Calculated properties

Formula & Symmetry & Case & Method & Remark & Result \\
\hline
Ba3Mn2V4O14F2 & C2/m & - & r²SCAN+U and HSE06 & - & highest LO frequency of the IR-active modes 962 1/cm \\
Ga$_{2}$Ge$_{2}$O$_{7}$ & P2$_{1}$/c, monoclinic & - & r2SCAN meta-GGA & - & rate of change of the top mode's frequency with pressure 7.3 cm-1/GPa; γ$_{i}$ of the highest-frequency mode 0.79; lowest Grüneisen parameter among modes from 50 cm-1 upward -10.8; incompressibility 112 GPa \\
IrAsS & Pca2$_{1}$, orthorhombic & - & r²SCAN + SOC & - & intrinsic carrier concentration n$_{i}$ at T = 900 K 9.5e+15 cm^-3 \\
Na3RhCl6 & P-31c & at 300 K & r2SCAN meta-GGA & - & cubic force at classical thermal amplitudes (% of harmonic) 23; % of heat-carrying phonon scattering from 4ph processes 14; percent of lattice heat conduction due to interband phonon tunneling 26 \\
MgHg2 & I4/mmm & - & r2SCAN meta-GGA & - & rms vibrational amplitude of magnesium along a single axis at T = 298 K 0.174 Å; rms vibrational amplitude of mercury along a single axis at T = 298 K 0.159 Å \\
Ca3YAs3 & P213 & at 600 K & r2SCAN meta-GGA & - & frequency below which phonons contribute 50% of κ$_{L}$ in 100 nm grains 57 1/cm; frequency below which phonons contribute 90% of κ$_{L}$ in 100 nm grains 172 1/cm \\
ZnNa$_{6}$S$_{4}$ & P6$_{3}$mc, hexagonal & - & r2SCAN meta-GGA & - & rms vibrational amplitude of sodium along a single axis at T = 298 K 0.146 Å; rms vibrational amplitude of zinc along a single axis at T = 298 K 0.111 Å; rms vibrational amplitude of sulfur along a single axis at T = 298 K 0.117 Å \\
Mg$_{4}$B$_{6}$O$_{13}$ & I$\bar{4}$3m, cubic & holes in the valence band & r²SCAN + SOC & The holes are so heavy that they may hop rather than move in bands, which the calculation assumes & peak relaxation-time-normalized power factor at 300 K 23 ×10¹⁰ W/(m K² s); peak relaxation-time-normalized power factor at 600 K 24 ×10¹⁰ W/(m K² s); peak relaxation-time-normalized power factor at 900 K 24 ×10¹⁰ W/(m K² s) \\